Calculated properties

rhombohedral hafnium molybdenum carbide (Hf₄MoC₅) in R3̄m, neutral Cᵢ defect, 30-atom host supercell
functional: r2SCAN+SOC
DOS near EF (about ±0.4 eV): 0.204 states/eV per atom

tetragonal intermetallic TaZn₃ in P4/mmm, W_Ta defect, on 1 of 8 sublattice sites
functional: rev-vdW-DF2
DOS near EF (about ±0.4 eV): 0.292 states/eV per atom

Ti2NbMo5 in I4/mmm, Ta substituting for Nb, 1 in 4
functional: DFT-HSE06
DOS near EF (about ±0.4 eV): 0.856 states/eV per atom

tetragonal intermetallic TiRh₄Zn₂Al in P4/mmm
functional: DFT-PBEsol
DOS near EF (about ±0.4 eV): 0.254 states/eV per atom

rhombohedral intermetallic Sr₂IrNi in R3m
functional: DFT-HSE06
DOS near EF (about ±0.4 eV): 0.578 states/eV per atom

Hf3Nb6Al5Hg in Pmc21, far pair
functional: r2SCAN+SOC
DOS near EF (about ±0.4 eV): 0.709 states/eV per atom

Au3Ag7Al in P3
functional: r2SCAN+D3(BJ)-ATM
DOS near EF (about ±0.4 eV): 0.267 states/eV per atom

trigonal intermetallic Mg₄Au₂Ag₃ in P3̄m1, Pd_Ag defect (14-fold site), on 1 of 12 sublattice sites
functional: DFT-HSE06
DOS near EF (about ±0.4 eV): 0.250 states/eV per atom

tetragonal intermetallic Ti₈Al in I4/mmm
functional: r2SCAN+SOC
DOS near EF (about ±0.4 eV): 1.225 states/eV per atom

stannite-type Cu₂MnGeSe₄, neutral Se_Ge defect, 32-atom host supercell
functional: optPBE-vdW
DOS near EF (about ±0.4 eV): 0.242 states/eV per atom
spin polarization around the Fermi energy: 9.00 %
total magnetic moment per cell: 19.62 μB
max. atomic spin moment ms: 4.117 μB

cubic Mn₇CdO₁₂
functional: DFT-PBEsol
DOS near EF (about ±0.4 eV): 0.353 states/eV per atom
spin polarization around the Fermi energy: -2.05 %
max. atomic spin moment ms: 3.401 μB

1T-titanium diselenide, C_Se defect, on 1 of 18 sublattice sites
functional: r2SCAN+D3(BJ)
DOS near EF (about ±0.4 eV): 0.248 states/eV per atom

orthorhombic intermetallic Ag₃Cu₄ in Fmmm
functional: N12
remark: doubtful
DOS near EF (about ±0.4 eV): 0.295 states/eV per atom

orthorhombic intermetallic Ru₂PtCuAl₂ in Cmmm, neutral V_Al defect, 24-atom host supercell
functional: DFT-PBEsol
DOS near EF (about ±0.4 eV): 0.936 states/eV per atom

monoclinic Cu₂HgSnS₃Te in Cm
functional: DFT-r2SCAN
DOS near EF (about ±0.4 eV): 0.128 states/eV per atom

monoclinic intermetallic La₂Pd₂Au₃ in C2/m
functional: r2SCAN+D3(BJ)
DOS near EF (about ±0.4 eV): 0.450 states/eV per atom